We ran HSE06 on r2SCAN geometries on an In atom (neighbours O at 2.05, 2.06, 2.08 and 2.09 Å; nearest metal In at 3.21 Å; 2.26 Å from the defect) at an O vacancy (charge +1; the missing O was bonded to 1 In, 1 Ga and 1 Zn; nearest metals Ga at 1.7 Å, Zn at 1.9 Å, In at 2.3 Å, Ga at 2.8 Å and Ga at 3.3 Å) in reduced-density amorphous InGaZnO4 (ρ = 5.53 g cm⁻³) (remark: a learned potential made the glass; this form is never the stable one in HSE06) and found that its spin-up minus spin-down s-electron count in the atomic PAW sphere is 0.006 electrons, its p component of the local spin magnetization in the PAW sphere is 0.004 electrons and its d component of the site-projected spin magnetisation (PAW sphere) is 0.003 electrons.